Simulation summary

compound, symmetry, method, elastic constant C44 [GPa], Poisson's ratio (Hill average), longitudinal speed of sound in a polycrystal [km/s], transverse speed of sound in a polycrystal [km/s], elastic Debye temperature [K]
ZrGeO₄, "I4₁/amd, tetragonal", rigid-ion Morse (force field), 46.77, 0.358, 7.879, 3.707, 545.4